Calculated properties

compound	case	theory	remark	shortest adsorbate–surface Ga–Ru distance [angstrom]
GaCl$_{3}$ on clean Ru(0001)	coverage 0.99 per nm², intact	rev-vdW-DF2	at best metastable, as a reacted form is lower in r2SCAN+rVV10	2.56